Simulation summary

1. HfSn2Se6 (space group R-3, rhombohedral): HSE06+D3 calculated smallest valence-to-conduction band gap at the same k-point 1.263 eV
2. AuInTe2 (space group Pccm, orthorhombic), free-standing 2D crystal, 1 layer: HSE06+D3 calculated smallest valence-to-conduction band gap at the same k-point 2.933 eV
3. TiGeO4 (space group C2/m, monoclinic), (100) surface, 9.3 Å film: HSE12s calculated smallest valence-to-conduction band gap at the same k-point 4.264 eV
4. SrPb2F6 (space group Immm, orthorhombic), (001) surface, 18.6 Å film: sX-LDA calculated smallest valence-to-conduction band gap at the same k-point 5.843 eV
5. Pb4CdTe5 (space group C2/m, monoclinic), (100) surface, 15.4 Å film: HISS calculated smallest valence-to-conduction band gap at the same k-point 1.193 eV
6. Mg2SeTe (space group P4/mmm, tetragonal), (110) surface, 11.4 Å film: DFT-HSE06 calculated smallest valence-to-conduction band gap at the same k-point 1.933 eV
7. Ge2Si (space group I41/amd, tetragonal), (101) surface, 11.6 Å film, hydrogen-capped: HSE06@PBE calculated smallest valence-to-conduction band gap at the same k-point 1.694 eV
8. Li5CuO4 (space group C2/m), (100) surface, 4.5 Å film: HSEsol calculated smallest valence-to-conduction band gap at the same k-point 2.682 eV
9. ZrSnSe4 (space group Pmn21, orthorhombic), free-standing 2D crystal, 1 layer: HSE06+D3(BJ) (remark: doubtful) calculated smallest valence-to-conduction band gap at the same k-point 0.982 eV
10. SrAu2SiSe4 (space group I222, orthorhombic), (100) surface, 9.8 Å film: PBEsol+D3 calculated smallest valence-to-conduction band gap at the same k-point 1.776 eV
11. Sn4GeS4Se6 (space group Cm, monoclinic), free-standing 2D crystal, 2 layers: r²SCAN+D3(BJ)-ATM calculated smallest valence-to-conduction band gap at the same k-point 0.866 eV
12. Fr2SnI4, slab cut parallel to the (100) plane, about 9 Å thick (on the ordered crystal's own axes): DFT-r2SCAN calculated smallest valence-to-conduction band gap at the same k-point 1.294 eV